Computed values

LC-ωPBE-D3(BJ)/SMD//B3LYP-D4 gives the wet-etch step in which aqueous HF2⁻ breaks the Sn-O bond of the SnO2 cluster model Sn(OH)3-OSn(OH)3 (pathway with the entering group first bound to the metal, at 1 M etchant with 4 more explicit waters) (remark: this method missed its lab check; includes the metal's uptake of water; the metal may hold too few waters; forms with a further bridge, which can be much lower, were left out) a Gibbs energy of the reactant complex relative to the separated reactants (25 °C) of -93.7 kJ/mol, a Gibbs energy of the first transition state relative to the separated reactants (Sn-F forms and H transfer, 25 °C) of -70.9 kJ/mol, a Gibbs energy of the first intermediate relative to the separated reactants (with the bond whole and a new group other than water on the metal, 25 °C) of -130.2 kJ/mol, a Gibbs energy of the second transition state relative to the separated reactants (Sn-F forms and H transfer, 25 °C) of -89.0 kJ/mol, a Gibbs energy of the second intermediate relative to the separated reactants (with the bond whole and a new group other than water on the metal, 25 °C) of -148.7 kJ/mol and a Gibbs energy of the third transition state relative to the separated reactants (Sn-O breaks, 25 °C) of -94.5 kJ/mol.
PBE0-D3(BJ)/SMD//B3LYP-D4 gives the aqueous-phase hydrolysis of the Ge-O linkage by H3O⁺ in the Ge(SiH3)3-OH cluster representing SiGe (3 extra explicit H2O, [etchant] = 1 M, associative pathway) (remark: this method missed its lab check) a Gibbs energy of the reactant complex relative to the separated reactants (25 °C) of 17.3 kJ/mol, a Gibbs energy of the first transition state relative to the separated reactants (Ge-O forms and H transfer, 25 °C) of 35.8 kJ/mol, a Gibbs energy of the second transition state relative to the separated reactants (Ge-O breaks and H transfer, 25 °C) of 32.8 kJ/mol and a Gibbs energy of the product complex relative to the separated reactants (25 °C) of 15.3 kJ/mol.
ωB97M-V/C-PCM//B3LYP-D4 predicts that the aqueous cleavage of the Si-Ge bond of SiH2-Ge on an edge of a ten-atom cage cut from silicon and capped with H, as on a (100) face, with Si elsewhere (a cluster model of SiGe) by HF (3 extra explicit H2O, [etchant] = 1 M, associative pathway) (remark: this method missed its lab check) has a Gibbs energy of the reactant complex relative to the separated reactants (25 °C) of 38.3 kJ/mol, a Gibbs energy of the first transition state relative to the separated reactants (Si-F forms and H transfer, 25 °C) of 95.6 kJ/mol, a Gibbs energy of the first intermediate relative to the separated reactants (adduct, 25 °C) of 89.6 kJ/mol, a Gibbs energy of the second intermediate relative to the separated reactants (with the bond broken and a new group on the center, 25 °C) of 97.2 kJ/mol, a Gibbs energy of the third transition state relative to the separated reactants (2 H transfers, 25 °C) of 88.7 kJ/mol and a Gibbs energy of the product complex relative to the separated reactants (25 °C) of -12.1 kJ/mol.
r2SCAN-D4/SMD//B3LYP-D4 predicts that the aqueous oxidation of the Si-H bond of Si(GeH3)3-H (a cluster model of SiGe) by H2O2 with HF (3 further explicit waters, etchant at 1 mol/L, its parts already together, one-step oxidation) (remark: this method missed its lab check) has a Gibbs energy of the reactant complex relative to the separated reactants (25 °C) of 22.9 kJ/mol, a Gibbs energy of the transition state relative to the separated reactants (Si-O forms, H-O forms, Si-H breaks, O-O breaks and 4 H transfers, 25 °C) of 103.0 kJ/mol and a Gibbs energy of the product complex relative to the separated reactants (25 °C) of -386.0 kJ/mol.
LC-ωPBE-D3(BJ)/SMD//B3LYP-D4 gives the wet-etch step in which aqueous HF2⁻ breaks the Si-N bond of the SiCN cluster model SiF3-N(CH3)SiH3 (3 extra explicit H2O, [etchant] = 1 M, associative pathway) (remark: this method missed its lab check) a Gibbs energy of the reactant complex relative to the separated reactants (25 °C) of 30.2 kJ/mol, a Gibbs energy of the first transition state relative to the separated reactants (Si-F forms, 25 °C) of 37.8 kJ/mol, a Gibbs energy of the first intermediate relative to the separated reactants (adduct, 25 °C) of -7.0 kJ/mol, a Gibbs energy of the second transition state relative to the separated reactants (H transfer, 25 °C) of 1.2 kJ/mol, a Gibbs energy of the second intermediate relative to the separated reactants (adduct, 25 °C) of -23.7 kJ/mol and a Gibbs energy of the third transition state relative to the separated reactants (Si-O forms, 25 °C) of -10.8 kJ/mol.
r2SCAN-D4/SMD//B3LYP-D4 predicts that the aqueous cleavage of the Si-C bond of Si(OH)2-CH2 in the ring Si(OH)2CH2(SiH2CH2)2 (a cluster model of SiC or SiCO) by HF2⁻ (3 extra explicit H2O, [etchant] = 1 M, associative pathway) (remark: this method missed its lab check) has a Gibbs energy of the reactant complex relative to the separated reactants (25 °C) of 8.1 kJ/mol, a Gibbs energy of the first transition state relative to the separated reactants (Si-F forms, 25 °C) of 72.9 kJ/mol, a Gibbs energy of the intermediate relative to the separated reactants (adduct, 25 °C) of 52.8 kJ/mol, a Gibbs energy of the second transition state relative to the separated reactants (Si-C breaks and 3 H transfers, 25 °C) of 140.5 kJ/mol and a Gibbs energy of the product complex relative to the separated reactants (25 °C) of -86.1 kJ/mol.
LC-ωPBE-D3(BJ)/SMD//B3LYP-D4 predicts that the aqueous cleavage of the Si-O bond of Si(OH)-O at a corner of the cube Si8O12, whose other corners bear H (a cluster model of SiO2) by F⁻ (3 further explicit waters, etchant at 1 mol/L, associative path) (remark: this method missed its lab check) has a Gibbs energy of the reactant complex relative to the separated reactants (25 °C) of 23.6 kJ/mol, a Gibbs energy of the first transition state relative to the separated reactants (Si-F forms, 25 °C) of 53.3 kJ/mol and a Gibbs energy of the intermediate relative to the separated reactants (adduct, 25 °C) of 29.2 kJ/mol.
ωB97M-V/SMD//B3LYP-D4 gives the aqueous-phase oxidation of SiF3-SiH3 (a model cluster for silicon) by ClO⁻ at the Si-Si bond (multistep oxidation in 1 M etchant with 3 extra explicit solvent waters) (remark: this method missed its lab check) a Gibbs energy of the reactant complex relative to the separated reactants (25 °C) of 34.8 kJ/mol, a Gibbs energy of the intermediate relative to the separated reactants (adduct, 25 °C) of -25.8 kJ/mol, a Gibbs energy of the second transition state relative to the separated reactants (2 Si-O bonds form, Si-Si breaks, O-Cl breaks and 2 H transfers, 25 °C) of 34.4 kJ/mol and a Gibbs energy of the product complex relative to the separated reactants (25 °C) of -505.2 kJ/mol.
LC-ωPBE-D3(BJ)/SMD//B3LYP-D4 predicts that the wet-etch step in which aqueous OH⁻ breaks the Sc-N bond of the ScN cluster model ScCl2(H2O)-NHSc(OH)2(H2O) (microsolvated by 3 additional H2O, c(etchant) = 1 mol/L, bond hydrolysis) (remark: this method missed its lab check; includes the metal's uptake of water; the metal may hold too few waters; forms with a further bridge, which can be much lower, were left out) has a Gibbs energy of the reactant complex relative to the separated reactants (25 °C) of -115.1 kJ/mol, a Gibbs energy of the transition state relative to the separated reactants (Sc-N breaks and H transfer, 25 °C) of -60.8 kJ/mol and a Gibbs energy of the product complex relative to the separated reactants (25 °C) of -171.9 kJ/mol.
r2SCAN-D4/SMD//B3LYP-D4 predicts that the aqueous-phase oxidation of AlCl2(H2O)-SbH2 (a model cluster for AlSb) with H2O2 at the Al-Sb bond (multistep oxidation in 1 M etchant with 3 extra explicit solvent waters) (remark: this method missed its lab check; includes the metal's uptake of water; the metal may hold too few waters) has a Gibbs energy of the reactant complex relative to the separated reactants (25 °C) of -5.1 kJ/mol, a Gibbs energy of the first transition state relative to the separated reactants (Al-O forms, 25 °C) of 12.9 kJ/mol, a Gibbs energy of the intermediate relative to the separated reactants (with the bond whole and a new group other than water on the metal, 25 °C) of 0.6 kJ/mol, a Gibbs energy of the second transition state relative to the separated reactants (Sb-O forms, Al-Sb breaks, O-O breaks and H transfer, 25 °C) of -4.4 kJ/mol and a Gibbs energy of the product complex relative to the separated reactants (25 °C) of -441.2 kJ/mol.
PBE0-D3(BJ)/SMD//B3LYP-D4 gives NH3-assisted hydrolysis of the Si–O bond in Si(CH3)2(OH)-OSi(OH)3 (a low-k organosilicate cluster model) in aqueous solution (3 extra explicit H2O, [etchant] = 1 M, associative pathway) (remark: this method missed its lab check) a Gibbs energy of the reactant complex relative to the separated reactants (25 °C) of -0.3 kJ/mol, a Gibbs energy of the intermediate relative to the separated reactants (adduct, 25 °C) of 69.1 kJ/mol, a Gibbs energy of the second transition state relative to the separated reactants (Si-O breaks, 25 °C) of 87.6 kJ/mol and a Gibbs energy of the product complex relative to the separated reactants (25 °C) of 17.4 kJ/mol.
LC-ωPBE-D3(BJ)/SMD//B3LYP-D4 predicts that the aqueous oxidation of the Si-Si bond of SiH2-SiH2 in the ring SiH2(SiH2)5 (a cluster model of amorphous silicon) by peracetic acid (3 further explicit waters, etchant at 1 mol/L, one-step oxidation) (remark: this method missed its lab check) has a Gibbs energy of the reactant complex relative to the separated reactants (25 °C) of 27.6 kJ/mol, a Gibbs energy of the transition state relative to the separated reactants (2 Si-O bonds form, Si-Si breaks, O-O breaks and 4 H transfers, 25 °C) of 137.8 kJ/mol and a Gibbs energy of the product complex relative to the separated reactants (25 °C) of -449.5 kJ/mol.
r2SCAN-D4/SMD//B3LYP-D4 gives the aqueous cleavage of the Ge-Si bond of Ge(SiH3)(OH)F-SiH3 (a cluster model of SiGe) by OH⁻ (3 further explicit waters, etchant at 1 mol/L, associative path) (remark: this method missed its lab check) a Gibbs energy of the reactant complex relative to the separated reactants (25 °C) of -8.1 kJ/mol, a Gibbs energy of the first transition state relative to the separated reactants (Ge-O forms and H transfer, 25 °C) of 6.3 kJ/mol, a Gibbs energy of the first intermediate relative to the separated reactants (adduct, 25 °C) of -15.8 kJ/mol, a Gibbs energy of the second transition state relative to the separated reactants (Ge-Si breaks, 25 °C) of 69.8 kJ/mol, a Gibbs energy of the second intermediate relative to the separated reactants (with the bond broken and a new group on the center, 25 °C) of 63.3 kJ/mol and a Gibbs energy of the third transition state relative to the separated reactants (H transfer, 25 °C) of 59.5 kJ/mol.
PBE0-D3(BJ)/SMD//B3LYP-D4 gives the aqueous oxidation of the Si-As bond of SiF3-AsH2 (a cluster model of arsenic-doped silicon) by H2O2 (multistep oxidation in 1 M etchant with 3 extra explicit solvent waters) (remark: this method missed its lab check) a Gibbs energy of the reactant complex relative to the separated reactants (25 °C) of 36.7 kJ/mol, a Gibbs energy of the first transition state relative to the separated reactants (Si-O forms and H transfer, 25 °C) of 38.1 kJ/mol, a Gibbs energy of the intermediate relative to the separated reactants (adduct, 25 °C) of 31.9 kJ/mol, a Gibbs energy of the second transition state relative to the separated reactants (As-O forms, Si-As breaks, O-O breaks and H transfer, 25 °C) of 56.0 kJ/mol and a Gibbs energy of the product complex relative to the separated reactants (25 °C) of -363.7 kJ/mol.
LC-ωPBE-D3(BJ)/SMD//B3LYP-D4 gives the H3O⁺-promoted hydrolysis of the Si–N bond of the Si3N4 model cluster SiF3-N(SiH3)2 in water (1 additional explicit water molecule(s), etchant 1 mol/L, associative pathway) (remark: this method missed its lab check; with so few waters the separated reactants lie too high, so the etchant seems too reactive) a Gibbs energy of the reactant complex relative to the separated reactants (25 °C) of 29.7 kJ/mol, a Gibbs energy of the first transition state relative to the separated reactants (Si-O forms, 25 °C) of 90.6 kJ/mol, a Gibbs energy of the first intermediate relative to the separated reactants (adduct, 25 °C) of 78.3 kJ/mol, a Gibbs energy of the second transition state relative to the separated reactants (H transfer, 25 °C) of 84.3 kJ/mol, a Gibbs energy of the second intermediate relative to the separated reactants (adduct, 25 °C) of 37.3 kJ/mol and a Gibbs energy of the third transition state relative to the separated reactants (Si-N breaks and H transfer, 25 °C) of 63.0 kJ/mol.
PBE0-D3(BJ)/SMD//B3LYP-D4 gives Si–O scission in Si(OH)2F-OH by H2PO4⁻(aq) (3 extra explicit H2O, [etchant] = 1 M, associative pathway) (remark: this method missed its lab check) a Gibbs energy of the reactant complex relative to the separated reactants (25 °C) of -8.7 kJ/mol, a Gibbs energy of the first transition state relative to the separated reactants (Si-O forms, 25 °C) of 19.6 kJ/mol, a Gibbs energy of the intermediate relative to the separated reactants (adduct, 25 °C) of 7.3 kJ/mol, a Gibbs energy of the second transition state relative to the separated reactants (Si-O breaks and H transfer, 25 °C) of 26.4 kJ/mol and a Gibbs energy of the product complex relative to the separated reactants (25 °C) of -8.5 kJ/mol.